amorphous InGaZnO4 cooled from the melt at 3 K/ps, Ga atom (with a share of the trapped electrons; neighbours O at 1.85, 1.86 and 1.95 Å; nearest metal In at 2.62 Å; 1.54 Å from the defect) at an O vacancy (charge 0; the missing O was bonded to 2 In and 1 Ga; nearest metals Ga at 1.5 Å, In at 1.8 Å, In at 2.4 Å, Zn at 3.2 Å and Zn at 3.2 Å) by LAK on r2SCAN geometries (remark: such values missed their lab check; a learned potential made the glass) -> ⁷¹Ga NMR quadrupolar coupling parameter C_Q 20.5 MHz, asymmetry η_Q of the quadrupole coupling tensor 0.76